Calculated properties

Ru5Ir (P-62m), (10-10) surface, 4.0 Å film
functional: r²SCAN+SOC
vacuum work function: 4.38 eV

lead metastannate (PbSnO3) (R-3), (11-20) slab, slab thickness = 8.2 Å
functional: DFT (r2SCAN)
valence band maximum below the vacuum level: 6.48 eV